Calculated properties

Q: What does PBEsol give for Cd2CoC10N4O8H14Cl4 [P-1] (remark: doubtful)?
A: The volume is 12.0 Å³ per atom.